First-principles data

1. polar orthorhombic (Pca21) Hf0.5Zr0.5O2, (011) film, -3% biaxial strain, one Hf16Zr16O64 SQS: r2SCAN+rVV10 (remark: not checked against measurements) ε_r^S (static, mean) 22.0, out-of-plane static dielectric constant at fixed strain 23.8, tr(ε_∞)/3 4.92, static dielectric tensor component ε_11 at fixed strain, with 1 along the long axis a 18.3, ε_b at fixed strain (static) 23.7, polar-axis (c) static dielectric constant, strain-clamped 24.0
2. rutile TiO2 with 1 Sc for Ti and 1 V for Ti in 8 formula units, lowest arrangement found, stress-free, space group P1, the ideal rutile cell's axes a ≤ b, single domain at 0 K and fixed strain: DFT-LDA (remark: the same calculation in r2SCAN+rVV10 missed its lab check; the cell is polar, so this may be a frozen ferroelectric's response; undoped rutile TiO2 comes out much too soft) mean static relative permittivity 65.8, total (electronic + ionic) dielectric constant along a 58.1, static dielectric constant along b 60.7, static relative permittivity along the c axis 78.5
3. Zn-W co-doped m-ZrO2 (P21/c), 3.12 cat% Zn and 3.12 cat% W, fully relaxed Zr30ZnWO64 supercell, one special quasi-random structure: DFT (r2SCAN) ε_r^S (static, mean) 21.0, lowest eigenvalue of the clamped static dielectric tensor 17.2, intermediate principal static dielectric constant (strain-clamped) 22.0, highest principal static k value at fixed strain 23.7
4. ZrO2:Mn (3.12 cat%) in the monoclinic P21/c phase with compensating V_O on 1.56% of sites, fully relaxed Zr31MnO63 supercell, one special quasi-random structure: DFT (r2SCAN) ε_r^S (static, mean) 19.8, lowest eigenvalue of the clamped static dielectric tensor 16.7, intermediate principal static dielectric constant (strain-clamped) 20.7, highest principal static k value at fixed strain 22.0
5. tetragonal (P42/nmc) ZrO2 with La on 6.25% of the cation sites, Ge on 3.12% of the cation sites and compensating vacancies on 1.56% of the O sites, stress-free, one quasi-random Zr29La2GeO63 cell: DFT (PBEsol) (remark: the same calculation in r2SCAN+rVV10 missed its lab check) ε_r^S (static, mean) 39.0, lowest eigenvalue of the clamped static dielectric tensor 24.8, intermediate principal static dielectric constant (strain-clamped) 43.0, highest principal static k value at fixed strain 49.1
6. charge-compensated Gd-doped tetragonal Hf0.5Zr0.5O2 (P42/nmc) with Gd on 18.8% of cation sites and vacancies on 4.69% of O sites, fully relaxed Hf13Zr13Gd6O61 supercell, one special quasi-random structure: hybrid DFT (HSE06) (remark: the same calculation in r2SCAN+rVV10 missed its lab check; the tetragonal cell is distorted, and is tetragonal only on average; nearer to cubic than to tetragonal) ε_r^S (static, mean) 29.3, lowest eigenvalue of the clamped static dielectric tensor 26.3, intermediate principal static dielectric constant (strain-clamped) 28.6, highest principal static k value at fixed strain 33.1
7. monoclinic (P21/c) HfO2 with Ca on 3.12% of the cation sites and compensating vacancies on 1.56% of the O sites, clamped to the polar phase's (001) plane at +3% biaxial strain, in its own lowest orientation, one quasi-random Hf31CaO63 cell: DFT-LDA (remark: not checked against measurements) ε_r^S (static, mean) 17.5, static out-of-plane κ at fixed strain, long and twofold axes in the film plane 19.3, tr(ε_∞)/3 4.89, lowest eigenvalue of the clamped static dielectric tensor 15.0, intermediate principal static dielectric constant (strain-clamped) 18.3, highest principal static k value at fixed strain 19.4
8. tetragonal (P42/nmc) HfO2 with Sc on 6.25% of the cation sites and compensating vacancies on 1.56% of the O sites, clamped to the polar phase's (111) plane at -2% biaxial strain, in its own lowest orientation, one quasi-random Hf30Sc2O63 cell: r2SCAN+rVV10 (remark: this method missed its lab check; the tetragonal cell is distorted, and is tetragonal only on average) ε_r^S (static, mean) 34.0, static permittivity normal to the film at fixed strain, with its fourfold axis at about 55° to the film's normal 35.5, lowest eigenvalue of the clamped static dielectric tensor 18.1, intermediate principal static dielectric constant (strain-clamped) 38.9, highest principal static k value at fixed strain 45.1